Computed values

Calculations on CdCl2-type NiI₂ with constrained RPA (on PBEsol's bands without spin) yield a Hund's coupling J in the frontier d bands by constrained RPA of 0.27 eV, a ratio of the cost of moving an electron between two ions to its orbitals' spread by hopping of 1.99, a ratio U/W of the frontier d bands by constrained RPA of 1.52 and a repulsion U in the frontier d bands by constrained RPA of 1.5 eV.